Compound, Symmetry, Case, Functional, Remark, Result, measured
Mg2SiGeAs4, #82, -, DFT-r2SCAN, -, CBM effective mass 0.52 m0, -
InGaAlP3, P3m1, "(11-20) surface, 5.9 Å film", DFT-PBEsol, -, average nearest-neighbor distance 2.369 Å; extent of the slab's atomic coordinates along the surface normal 4.660 Å; minimum distance between any two atoms 2.314 Å, -
Pt2Mo-type VNi2, -, "(010) face, film thickness 8.9 Å", PW91, -, computed band gap 0.0 eV, -
3R-MoS2, R3m, "sheet, 2 layers", HSE06@PBE, -, computed band gap 1.8 eV, -
Ba2N, #166, "(11-20) face, film thickness 7.9 Å", DFT-PBEsol, doubtful, density of states within about 0.2 eV of the Fermi energy 0.371 states/eV per atom, -
InAlO3, #161, -, vdW-DF, -, CBM effective mass 0.30 m0, -
ordered W0.5Mo0.5Te2, -, ultrathin sheet, DFT-r2SCAN, -, IP 4.9 eV, -
zinc-blende GaAs, F-43m, "(110) surface, 8.0 Å film", DFT-r2SCAN, -, IP 5.2 eV, "ionisation energy 5.49 eV ((110) face, photothreshold)"
Al2In2GaAs5, #6, -, PET-MAD-S 1.6+D3(BJ) (machine-learned potential), -, volume per atom 25 Å^3/atom, -
graphite (C), #194, "substitutional germanium dopant (Ge_C) (site 1 of 2), substitution level 1/36", rev-vdW-DF2, "doubtful: the k-points may have missed a band edge, or a crossing of bands", computed largest gap near EF 0.315 eV; computed E_LUMO − E_HOMO 0.315 eV, "undoped C (graphite, P63/mmc): band gap 0.0 eV (0 K)"
NaBiS2, #141, -, DFT-r2SCAN, -, enthalpy of formation -0.9 eV/atom, -
CoPtGeSi, #6, "silicon-site gallium (Ga_Si) (site 1 of 2), with 12.5% gallium", DFT-PBE, -, a 5.390 Å; cell length b 3.508 Å; unit-cell parameter c 6.112 Å; average nearest-neighbor distance at the 8-coordinate dopant site 2.628 Å; per-atom volume change ΔV/V0 0.651 %, -
ordered InP0.5As0.5, #160, -, DFT-PBE, -, a 4.292 Å; unit-cell parameter c 21.06 Å, -
1T-VTe2, #164, "ultrathin sheet, layer number N = 1", r2SCAN+rVV10, doubtful: it includes the strain energy of another functional's geometry, enthalpy of formation -0.4 eV/atom, -
Nb2Mo3, #12, "(001) face, film thickness 13.7 Å", optB88-vdW, doubtful: it includes the strain energy of another functional's geometry, surface energy γ 3.0 J m⁻², -
Cr2F3Cl3, -, "chromium-site cobalt (Co_Cr) in a sheet, with 12.5% cobalt", DFT-PBEsol, -, M_tot per cell 21 Bohr magnetons; maximum spin magnetic moment on a single atom 2.700 Bohr magnetons, -
ordered GaTe0.25Se0.75, #10, "ultrathin sheet, layer number N = 1", PBEsol+D3(BJ), doubtful, IP 5.3 eV, -
Na3LiScNbN4, #6, -, DFT-PBEsol, -, ρ 2.916 g/cc; average nearest-neighbor distance 2.169 Å; a 5.541 Å; cell length b 3.197 Å; unit-cell parameter c 8.675 Å; conventional unit-cell parameter β 91.38 degrees, -
BN, #42, at a (010) biaxial strain of +0.75%, MS2, -, computed largest gap near EF 3.729 eV; computed E_LUMO − E_HOMO 3.729 eV, "unstrained BN (h-BN, P63/mmc): band gap 6.1 eV"
NbWTi2O8, #6, "neutral oxygen-site vacancy (V_O) (site 3 of 8), 24 atoms per supercell, pure elements as reference", DFT-r2SCAN, -, formation enthalpy 5.9 eV, -
TiSi, -, "slab model of the (010) surface, roughly 7 Å in thickness, outermost Si sites occupied by Cu", AM05, doubtful, WF 3.6 eV, -
Pb2GeSi9C12, #156, -, PET-MAD-S 1.6 (machine-learned potential), -, vt (polycrystal) 5.271 km s⁻¹; θD^el 764.4 K, -
zinc-blende GaBi, -, -, DFT-PBEsol, -, density of states within about 0.2 eV of the Fermi energy 0.097 states/eV per atom, -
ordered Ga0.5Al0.5N, #166, "nitrogen-site carbon (C_N) (next to 6 Al), with 25% carbon", DFT-PBEsol, -, a 2.930 Å; unit-cell parameter c 29.62 Å; average nearest-neighbor distance at the 6-coordinate dopant site 2.138 Å; per-atom volume change ΔV/V0 3.723 %, -